We ran SevenNet-0 (machine-learned potential) on Au8In2Sb in C2/m and found that its cell volume per atom is 20.7 Å³ per atom.
When triclinic Cl10 H6 Pb4 Si4 in P-1 (-2.4% uniaxial strain parallel to [100]) is calculated with GLLB-SC, the CBM effective mass is 1.10 m0.
When Lu8Fe2InGa5 in I4/mmm is calculated with r²SCAN, the ρ is 10.09 g cm⁻³, the mean NN distance is 2.948 angstrom, the lattice parameter a is 4.781 angstrom, the c is 28.43 angstrom and the average distance from the Lu site to its first coordination shell is 3.148 angstrom.
We ran r2SCAN+D3(BJ) on triclinic C6H2B2Cl2O4 in P-1 (under 2 GPa) and found that its minimum optical phonon frequency ω_min at the Γ point (imaginary modes negative) is 78.95 cm⁻¹.